Calculated properties

[HSE06 ΔSCF on r²SCAN+rVV10 geometries] clean monoclinic HfO2(-111) surface, surface Hf atom (bonded to 6 O, and to Si of the adsorbate; 1.3 Å below the adsorbate-free surface's top heavy atom) beside reacted Si2H6 (split into SiH3 (on O) and SiH3 (on Hf)), coverage 0.76 per nm² (remark: its lab check passed, but had no case like this; other products may be lower; less sure for a transition metal in a compound): core-level Hf 4f7/2 binding-energy shift (relative to the substrate's own line) = -0.27 eV